bulk diffusion of Sc in Al | r2SCAN (remark: this method missed its lab check) | energy of Sc in the substitutional position above its ground-state configuration there: 0.00 eV | relative energy of the substitutional Sc–vacancy pair on Al sites, referenced to the most stable Sc state there: 0.65 eV